interstitial N in the subsurface of Si-terminated tetragonal WSi2(112), N coverage 9.7 atoms/nm² (8 per cell), most weakly bound atom at its most stable site 2.15–4.3 Å below the surface, the rest staying adsorbed; rev-vdW-DF2 (remark: the layer reconstructs the surface, and other reconstructions may be lower); h_N above the clean-surface top atomic plane: -4.29 Å; nearest-neighbor N–Si distance: 1.83 Å; nearest-neighbor N–W distance: 2.05 Å; minimum separation between this N and the remaining N adatoms: 4.82 Å; partial charge on N from Bader analysis: -2.11 e
atomic N on the Si/Ti-terminated C54-TiSi2(131) surface, axes a < b < c, 1.4 N atoms/nm², most stable site; rev-vdW-DF2; h_N above the clean-surface top atomic plane: 0.82 Å; nearest-neighbor N–Si distance: 1.73 Å; nearest-neighbor N–Ti distance: 1.96 Å; partial charge on N from Bader analysis: -1.69 e
subsurface interstitial N under the Ni/Si-terminated NiSi(010) surface, axes b < a < c, the most weakly bound atom of an adsorbed layer of 5.2 N atoms/nm² (3 per cell), with the others left on the surface, most stable site up to 2.15 Å deep; rev-vdW-DF2; h_N above the clean-surface top atomic plane: -0.27 Å; nearest-neighbor N–Si distance: 1.74 Å; nearest-neighbor N–Ni distance: 1.88 Å; minimum separation between this N and the remaining N adatoms: 2.58 Å; partial charge on N from Bader analysis: -1.78 e